Crystal & Symmetry & Method & Result \\
\hline
triclinic As2OSeS & P1, No. 1 & hybrid DFT (HSE06) & lowest ω$_{opt}$(Γ) (< 0 if imaginary) 38.75 cm^-1 \\
Be2CdZn2Te5 & I-4m2 & PET-MAD-S 1.6 (machine-learned potential) & lowest ω$_{opt}$(Γ) (< 0 if imaginary) 36.61 cm^-1 \\
trigonal InAlWO6 & P-31c, No. 163 & DFT (r2SCAN) & lowest ω$_{opt}$(Γ) (< 0 if imaginary) 104.5 cm^-1; orientationally averaged electronic relative permittivity ε$_{r}$,∞ 4.598; static refractive index n(0) averaged over directions 2.144; optical anisotropy Δn (n$_{e}$ − n$_{o}$) -0.110 \\
arsenopyrite-type RuAsS & - & DFT (r2SCAN) & lowest ω$_{opt}$(Γ) (< 0 if imaginary) 143.5 cm^-1 \\